Simulation summary

At the HSE12 level, a nanosheet of PbClI (P3m1, #156) (2 layers) shows a calculated smallest direct gap of 3.968 eV.
According to HSE06 hybrid DFT, a (001)-oriented film of KNaZnSe2 (about 8 Å thick (on the ordered crystal's own axes)) has a calculated smallest direct gap of 2.880 eV.
According to HSE06@PBE, scheelite-type NaReO4 has a calculated smallest direct gap of 5.182 eV.
According to HSE06 hybrid DFT, a sheet of Ge4Se3Te (P21/m) (1 layer) has a calculated smallest direct gap of 1.594 eV.